PBE+D3 predicts that trigonal MgCdZnO3 (P3m1, no. 156) (+4.5% strain along the [0001] axis, no transverse cell relaxation) has a theoretical lowest direct bandgap of 0.449 eV.
LDA predicts that monoclinic Sn7ZnO8 (Cm, no. 8) (-1% uniaxial deformation along [100]) has a theoretical lowest direct bandgap of 0.459 eV.